First-principles data

Within HSE06 (relaxed in HSE06) + transition-state theory with r2SCAN prefactors, an interstitial N2 molecule in amorphous In-Ga-Zn oxide (In:Ga:Zn = 2:1:2) (mean over sites beside voids) (remark: a learned potential made the glass; not checked against measurements; a lower hop is often missed; one hop doesn't show how mobile it is) is found to have a log10 of the lowest-barrier hop's rate per second (charge 0, N2 moves to another place, at 100 °C) of -4.3, a log10 of the lowest-barrier hop's rate per second (charge 0, N2 moves to another place, at 250 °C) of 0.4 and a log10 of the lowest-barrier hop's rate per second (charge 0, N2 moves to another place, at 400 °C) of 3.0.
Magnesium replacing aluminum adjacent to gallium replacing aluminum in wurtzite aluminum nitride (No. 186) (charge 0, spin 1/2, about Cs symmetry) was studied in HSE, where its net spin on all the Al atoms equals -0.01 electrons, its net spin on all the Ga atoms equals -0.01 electrons, its net spin on all the Mg atoms equals 0.02 electrons and its net spin on all the N atoms equals 0.99 electrons.
Randomly placed In atoms on Ta sites in Ta (Im-3m) (12.0 per 100 lattice sites, atoms at rest, averaged over directions) was studied in PBEsol + Kubo-Greenwood, where its residual resistivity equals 75.6 μΩ cm and its residual resistivity per defect concentration equals 6.3 μΩ cm per % of sites.
PF on the Co/Si-terminated (110) surface of CoSi2 was studied in rev-vdW-DF2, where its net Bader charge on the adsorbate equals -0.50 e, its work function change on adsorption (one adsorbate per 1.21 nm²) equals 0.15 eV and its highest harmonic wavenumber of the adsorbate equals 735 cm-1.